La$_2$Pd$_2$PBiO$_2$ [P4mm]
functional: DFT-r2SCAN
calculated bandgap energy: 0.0 eV

Pt3Au2 [P-3m1]
functional: DFT-PBEsol
calculated bandgap energy: 0.0 eV